| compound | symmetry | system | theory | remark | surface energy [J/m2] |
|---|---|---|---|---|---|
| Ga₂Pt₄Sr | P4₂/mnm, tetragonal | (001) surface, 6.0-Å-thick slab | DFT (PBEsol) | - | 1.62 |
| In₅Te₂SeS₂ | R3̄m, rhombohedral | (112̄0) surface, 4.1-Å-thick slab | r²SCAN+SOC | doubtful: it includes the strain energy of another functional's geometry | 0.15 |
| In₂AuNiPd | P3m1, trigonal | (112̄0) surface, 8.8-Å-thick slab | r2SCAN meta-GGA | - | 0.95 |
| Ru₄CrTi₃ | P4/mmm, tetragonal | (110) surface, 10.7-Å-thick slab | DFT (PBEsol) | doubtful | 2.69 |